First-principles data

r2SCAN+rVV10 predicts that Hg2 Si1 Te4 (I-4) has a binding energy of a hydrogen-like donor of 5.7 meV, an orbital radius of a hydrogen-like donor of 72.1 Å and a static permittivity that screens a point charge of 17.3.
r²SCAN predicts that In2Ga4O9 (P-3c1) has a binding energy of a hydrogen-like donor of 17.1 meV, an orbital radius of a hydrogen-like donor of 28.8 Å and a static permittivity that screens a point charge of 14.6.
r²SCAN gives Ge2 N3 Na1 (Cmc2_1) a binding energy of a hydrogen-like donor of 52.6 meV, an orbital radius of a hydrogen-like donor of 15.0 Å and a static permittivity that screens a point charge of 9.1.
r2SCAN+rVV10 predicts that magnesium mercury telluride (MgHg2Te3) (Cc) has a binding energy of a hydrogen-like donor of 4.0 meV, an orbital radius of a hydrogen-like donor of 116.2 Å and a static permittivity that screens a point charge of 15.4.
r²SCAN predicts that Ba3(BO3)(PO4) (P63mc) has a binding energy of a hydrogen-like donor of 122.4 meV, an orbital radius of a hydrogen-like donor of 5.5 Å and a static permittivity that screens a point charge of 12.5.
r²SCAN gives potassium bismuth copper sulfide (KBi2CuS4) (Cmc2_1) a binding energy of a hydrogen-like donor of 2.5 meV, an orbital radius of a hydrogen-like donor of 46.6 Å and a static permittivity that screens a point charge of 65.4.
r²SCAN predicts that yttrium aluminum nitride (YAl3N4) (Cm) has a binding energy of a hydrogen-like donor of 41.3 meV, an orbital radius of a hydrogen-like donor of 16.8 Å and a static permittivity that screens a point charge of 10.3.
r²SCAN predicts that brownmillerite Sr2In2O5 (Ima2) has a binding energy of a hydrogen-like donor of 35.7 meV, an orbital radius of a hydrogen-like donor of 15.6 Å and a static permittivity that screens a point charge of 12.8.
r²SCAN predicts that chalcopyrite BeGeAs2 has a binding energy of a hydrogen-like donor of 29.8 meV, an orbital radius of a hydrogen-like donor of 19.6 Å and a static permittivity that screens a point charge of 12.2.
r²SCAN predicts that Cd5 Se4 Te1 (I-4m2) has a binding energy of a hydrogen-like donor of 12.1 meV, an orbital radius of a hydrogen-like donor of 57.1 Å and a static permittivity that screens a point charge of 10.4.
r2SCAN+rVV10 gives barium strontium bismuth sulfide (Ba2Sr2Bi2S) (I4/mmm) a binding energy of a hydrogen-like donor of 5.6 meV, an orbital radius of a hydrogen-like donor of 40.5 Å and a static permittivity that screens a point charge of 32.1.
r²SCAN gives Ag2GaBS4 (I-4) a binding energy of a hydrogen-like donor of 36.1 meV, an orbital radius of a hydrogen-like donor of 21.3 Å and a static permittivity that screens a point charge of 9.4.